Computed values

Calculations on ZrO2 (polar orthorhombic Pca2₁) doped with Mg on 3.12% of the cation sublattice and charge-balanced by vacancies on 1.56% of O sites ((111) film at +3% biaxial strain, one quasi-random Zr31MgO63 cell) with r2SCAN+rVV10 (remark: the polar phase is strongly distorted) yield a mean Bader charge of Mg of 1.77 e, a mean Bader charge of Zr of 2.69 e and a mean Bader charge of O of -1.35 e.
Calculations on the tetragonal (P42/nmc) phase of Hf0.5Zr0.5O2 doped with Mg on 3.12% of cation sites, with 1.56% of the O sites vacant for charge compensation (clamped to the polar phase's (111) plane at -3% biaxial strain, in its own lowest orientation, one quasi-random Zr16Hf15MgO63 cell) with r2SCAN+rVV10 (remark: the tetragonal cell is distorted, and is tetragonal only on average) yield a mean Bader charge of Mg of 1.76 e, a mean Bader charge of Hf of 2.72 e, a mean Bader charge of Zr of 2.68 e and a mean Bader charge of O of -1.36 e.